Calculated properties

* ScSbS3 (P21/m): BEEF-vdW E_f -1.14 eV per atom
* P2S3Sb4Te (Cm): rev-vdW-DF2 E_f -0.18 eV per atom
* Ga6As5N (P31m): PET-MAD-S 1.6 (machine-learned potential) E_f -0.37 eV per atom
* CuLa2NiO6 (R-3): DFT (LDA) (remark: doubtful: it includes the strain energy of another functional's geometry) E_f -2.40 eV per atom
* F6IrK (R-3m): r2SCAN+rVV10 E_f -2.15 eV per atom
* Mo2Sn2Se5S3 (Pm): PET-OMAD-S (machine-learned potential) (remark: doubtful: it includes the strain energy of another functional's geometry) E_f -0.30 eV per atom
* ClHfS2Tl (P21/m): revTPSS (remark: doubtful: it includes the strain energy of another functional's geometry) E_f -1.35 eV per atom
* Ga2Hf5O2Zr (Amm2): SOGGA E_f -1.39 eV per atom
* Ag5CuTi4 (Amm2): PET-OMat-S (machine-learned potential) E_f 0.08 eV per atom
* AgSSeY (R-3m): rev-vdW-DF2 (remark: doubtful: it includes the strain energy of another functional's geometry) E_f -1.32 eV per atom
* Co3Rh2 (P-6m2): DFT (LDA) (remark: doubtful: it includes the strain energy of another functional's geometry) E_f 0.09 eV per atom
* Ba4Sr3Ca2 (C2/m): PET-OMAD-S (machine-learned potential) E_f 0.02 eV per atom
* La2N4W (Fddd): r2SCAN+SOC (remark: doubtful: it includes the strain energy of another functional's geometry) E_f -1.40 eV per atom
* Hf2Se3 (R-3): PET-OMat-S (machine-learned potential) E_f -1.25 eV per atom
* FeGeNb (Pnma): TM (remark: doubtful: it includes the strain energy of another functional's geometry) E_f -0.46 eV per atom
* GaIn2Sr4 (R-3m): DFT-HSE06 (remark: doubtful: it includes the strain energy of another functional's geometry) E_f -0.32 eV per atom
* Co2Cu6Ni5Pt3 (P1): DFT-PBEsol E_f 0.00 eV per atom
* Au4PdSc (C2/m): DFT-HSE06 (remark: doubtful: it includes the strain energy of another functional's geometry) E_f -0.53 eV per atom
* Br2Cl2Li2Mn (Pmm2): DFT (LDA) (remark: doubtful: it includes the strain energy of another functional's geometry) E_f -1.46 eV per atom
* Ag8Al (I4/mmm): DFT-PBEsol E_f -0.05 eV per atom
* C7Si6Ti (Imm2): DFT-r2SCAN E_f -0.30 eV per atom
* Ir3RhCo4 (R3m): DFT-PBEsol E_f 0.08 eV per atom
* Sb2Se5 (C2/m): r2SCAN+D3(BJ) E_f -0.10 eV per atom
* FHMgO (Pmn21): DFT (LDA) E_f -2.79 eV per atom